Calculated properties

[PBEsol] CsRbCaThSe4 in P2/m: mean electron effective mass = 0.63 electron masses
[r2SCAN+SOC] monoclinic Al5 As1 Bi2 P2 in C2, monoclinic: formation energy = -0.4 eV per atom
[PBEsol] cubic Al1 Bi1 Nb6 in Pm-3, cubic, at the lattice parameters of Nb6InBi: lowest optical phonon at the zone centre (negative if imaginary) = 88.64 cm⁻¹
[HSE06] rhombohedral Bi3 Ga4 P1 in R3m, rhombohedral: density of states within about 0.2 eV of the Fermi level = 0.065 states/eV per atom